{"compound": "amorphous-phase Hf2Si2O5N2", "system": "reaction Hf-O + H2 → Hf-H + H-O of one molecule with one Hf-O bond, at one 2.11 Å bond picked for a low product, with the attacked Hf bonded to 4 O and 2 N, and the leaving O to 3 Hf at angles of 91° and 122° to the bond, with the molecule beside it, before it reacts", "method": "r2SCAN+rVV10", "remark": "a learned potential made the glass", "distance between the attacked Hf and the leaving O [Å]": 2.21, "Hf–H distance (attacked atom to the molecule's attacking atom) [Å]": 2.36, "H–H separation between the attacking and transferring atoms of the molecule [Å]": 0.76, "separation between the departing oxygen and the hydrogen being transferred [Å]": 2.23}
{"compound": "amorphous-phase HfAl2O5", "system": "reaction Hf-O + HBr → Hf-Br + H-O of one molecule with one Hf-O bond, product, typical 2.07 Å bond, attacked Hf [7 O], leaving O [1 Al, 2 Hf, 109° and 114° to the bond]", "method": "r2SCAN+rVV10", "remark": "a learned potential made the glass; other bonds change too; the molecule splits at another bond first; the attacked bond doesn't fully break", "distance between the attacked Hf and the leaving O [Å]": 2.32, "separation between the Hf under attack and the incoming molecule's Br [Å]": 2.75, "distance d(Br–H) between the molecule's Br and the H being transferred [Å]": 2.24, "separation between the departing oxygen and the hydrogen being transferred [Å]": 0.98}